DFT results

Formula & Case & Method & Remark & Apparent activation barrier, referenced to the gas-phase reactant [eV] \\
\hline
reaction Ir(cod)(Cp)* → Ir(cod)* + (Cp)* on Ir(211) precovered with 7.7 O per nm² & 1.82 nm² cell, cod: 1,5-cyclooctadiene & r2SCAN+rVV10//rev-vdW-DF2 & the same calculation in rev-vdW-DF2 missed its lab check on clean surfaces' barriers; any barrier to entering the layer is left out; DFT didn't follow the whole path & -1.42 \\
the reaction N2H4* → NH2NH* + H* on Ru(0001) precovered with 2.0 tmm per nm² & 1.02 nm² cell, tmm: trimethylenemethane & r2SCAN+rVV10//rev-vdW-DF2 & the same calculation in rev-vdW-DF2 missed its lab check on clean surfaces' barriers; any barrier to entering the layer is left out & -0.75 \\